According to HSE06 with spin-orbit coupling, CaCuN (P4₂/mmc, tetragonal) has a HSE06+SOC band gap of 1.39 eV, a signed inversion gap at the HSE06 level (positive if normal, negative if inverted) of 1.42 eV and a topological bandgap Eg,topo (HSE06) of 0.00 eV.
At the r2SCAN, of the electrons alone, at long wavelengths level, 2H beta-GaSe shows a birefringence of 0.343 and a real part of the refractive index of 2.605. In the lab, GaSe (phase not stated) shows a size of the birefringence of 0.376 (at 10600 nm) and a refractive index of 2.75 (single crystal, at 1547 nm).
At the at 1064 nm, r2SCAN carried to HSE06's gap by Miller's rule level, SrPbTi₂O₆ (Pmc2₁, orthorhombic) (wavelength: 1064) shows a maximum phase-matched d_eff at 1064 nm of 5.81 pm/V, a d_eff²/n³ for phase-matched SHG at 1064 nm of 2.66 pm²/V², a powder SHG coefficient at 1064 nm of 10.13 pm/V and a max. d_SHG (all polarizations parallel, λ = 1064 nm) of 16.01 pm/V.
According to r2SCAN+D4, NeP2 (P63/mmc) has an electron effective mass of 0.35 m₀.
According to r2SCAN+rVV10, Tl₂Au₂ThTe₄ (C2/m, monoclinic) has a magnetic moment of 0.00 μB/atom.
At the r²SCAN level, BaIrGe₃ (I4mm, tetragonal) shows a density ρ of 8.53 g/cm3, an energy relative to the most stable decomposition products of -20 meV per atom, a cohesive energy of 4.72 eV per atom and an electronic density of states at the Fermi level N(EF) of 0.34 per eV per atom.
At the r2SCAN+rVV10, quasi-harmonic to first order level, Na₂ZnSiSe₄ (I4̄2m, tetragonal) shows a direction-averaged linear expansion coefficient αL(300 K) computed with the r2SCAN functional of 28.4 ppm/°C and a thermodynamic Gruneisen parameter γth at room temperature from the r2SCAN meta-GGA of 1.60.
According to r²SCAN, NbWB₂ (Amm2, orthorhombic) has an E_form of -0.64 eV per atom.